Simulation summary

We ran r2SCAN, harmonic on tetragonal RbIr2P2 in I4/mmm, No. 139 (element: Ir) and found that its root-mean-square displacement of Ir along one axis at 298 K by r2SCAN is 0.074 Å.